[HISS] PdAuSn [I4mm]: calculated bandgap energy = 0.00 eV